DFT results

(10$\bar{1}$1) SrCoRuO$_{6}$ surface (space group P312, no. 149), outermost layer a half layer of O, subsurface 2 O and Ru, from the bulk band edges / r2SCAN+U / ionization potential (IP) 6.75 eV
CuMn(PO4)2 (space group P21/m), (10-1) surface, ending in 2 O over O, from the bulk band edges / r2SCAN / ionization potential (IP) 7.47 eV
Ca$_{2}$MnAl$_{2}$Si$_{3}$O$_{12}$(OH) (space group P2$_{1}$/m, no. 11), (001)-oriented surface, outermost layer Ca (out of CaO), subsurface 2 O, 2 O (out of O$_{2}$H), SiO, Si, Mn, O, CaO, O, O, Si, 2 O, 2 Al, 2 O, Si, O, O, CaO, O, Mn, Si, SiO, O$_{2}$H, 2 O, O, CaO and 2 Al, from the bulk band edges / r2SCAN+U / ionization potential (IP) 5.85 eV
(010) CuCdAlTe$_{3}$ surface (space group Cm, no. 8), outermost layer CuCdAlTe$_{3}$, subsurface CuCdAlTe$_{3}$, from the bulk band edges / r2SCAN+rVV10 / ionization potential (IP) 4.79 eV